With BEEF-vdW, we obtain for the (0 1 0) facet of Mo2P3As (Cm, monoclinic) (t_film = 6.3 Å) a workfunction of 4.77 eV. Calculations on a (10-10) film of CsMo3Te3 (about 9 Å thick, with Na for the outermost Cs) with PBEsol (remark: doubtful) yield a workfunction of 3.80 eV. With HISS, we obtain for the (1 0 0) facet of Ba6PdAg5 (Cmmm, orthorhombic) (t_film = 8.4 Å) a workfunction of 2.39 eV. Calculations on a (110) film of Hf3RuZn2 (about 9 Å thick, with Os for the outermost Ru) with HSE06 yield a workfunction of 4.43 eV. With HSE06, we obtain for a (11-20)-cut slab of LaAuGe (~9 Å thick, indexed on the ordered crystal's axes) a workfunction of 3.60 eV. With TASK, we obtain for the (10-10) facet of HfMoSi (P-62m, hexagonal) (t_film = 18.2 Å) a workfunction of 3.73 eV. Calculations on the (11-20) surface of Pd2NiAu (R-3m) (8.3 Å film) with HSE12s yield a workfunction of 4.60 eV. With r²SCAN+SOC, we obtain for the (1 1 0) facet of MgIrZn (I4mm, tetragonal) (t_film = 4.4 Å) a workfunction of 4.10 eV. With rev-vdW-DF2, we obtain for a (110)-cut slab of MoRu3Si2 (~8 Å thick, indexed on the ordered crystal's axes) a workfunction of 5.10 eV. With TM, we obtain for the (11-20) surface of AlB2-type BaGa2 (P6/mmm) (13.1 Å film) a workfunction of 3.06 eV. Calculations on the (1 1 0) facet of Rh2Pt3 (I4/mmm, tetragonal) (t_film = 7.7 Å) with r2SCAN yield a workfunction of 5.48 eV. Calculations on the (1 1 0) facet of ScNi (Pm-3m, cubic) (t_film = 8.8 Å) with PBEsol yield a workfunction of 3.51 eV. Calculations on the (1 0 0) facet of SrAu5Zn (I-4m2, tetragonal) (t_film = 7.1 Å) with r²SCAN-L yield a workfunction of 4.35 eV. With HSE06, we obtain for the (10-10) surface of Ti4Nb3Pt2 (P-3m1) (7.7 Å film) a workfunction of 3.80 eV. With HSE12, we obtain for the (110) surface of V3Mo2Rh (P4/mmm) (8.6 Å film) (remark: doubtful: the k-mesh, or the interpolation on it, may be too coarse) a workfunction of 4.53 eV. With HSEsol, we obtain for the (0 0 1) facet of YAu2 (I4/mmm, tetragonal) (t_film = 13.4 Å) a workfunction of 4.74 eV.